1. amorphous Ga-Zn-O with Ga:Zn = 1:2, O atom (neighbours Ga at 1.93 Å (which has 4 O), Ga at 1.97 Å (4 O), Zn at 2.05 Å (4 O), Ga at 2.08 Å (4 O); 2.69 Å from the defect) at an O vacancy (charge +2; the missing O was bonded to 2 Ga and 2 Zn; nearest metals Ga at 2.1 Å, Zn at 2.4 Å, Zn at 2.8 Å, Ga at 3.0 Å and Zn at 3.4 Å): r2SCAN with a full core hole (remark: such values missed their lab check; a learned potential made the glass; includes a lasting rearrangement of the glass) change in oxygen K-edge X-ray absorption onset energy from that of the same atom without the defect -0.14 eV, E<sub>centroid</sub>(with defect) − E<sub>centroid</sub>(without defect) for the same atom's O K-edge absorption -0.27 eV